Calculated properties

Ni2FeSe3 in P21/m
functional: r2SCAN+rVV10
plasma frequency: 2.38 eV
rms Fermi velocity: 2.64 ×10⁵ m/s
resistivity times mean free path: 24.5 ×10⁻¹⁶ Ω m²
lowest plasma frequency: 1.49 eV
highest plasma frequency: 3.28 eV
resistivity times mean free path along best axis: 13.7 ×10⁻¹⁶ Ω m²

La5Ag in P4/mmm
functional: r2SCAN
plasma frequency: 2.85 eV
rms Fermi velocity: 2.87 ×10⁵ m/s
resistivity times mean free path: 18.8 ×10⁻¹⁶ Ω m²
lowest plasma frequency: 2.15 eV
highest plasma frequency: 3.15 eV
resistivity times mean free path along best axis: 16.1 ×10⁻¹⁶ Ω m²

Pd2PtGa in P4/mmm
functional: r2SCAN
plasma frequency: 4.79 eV
rms Fermi velocity: 3.77 ×10⁵ m/s
resistivity times mean free path: 9.05 ×10⁻¹⁶ Ω m²
lowest plasma frequency: 4.73 eV
highest plasma frequency: 4.93 eV
resistivity times mean free path along best axis: 8.62 ×10⁻¹⁶ Ω m²

Ba2CoIr in R3m
functional: r2SCAN+rVV10
plasma frequency: 2.24 eV
rms Fermi velocity: 3.58 ×10⁵ m/s
resistivity times mean free path: 39.2 ×10⁻¹⁶ Ω m²
lowest plasma frequency: 1.90 eV
highest plasma frequency: 2.39 eV
resistivity times mean free path along best axis: 33.6 ×10⁻¹⁶ Ω m²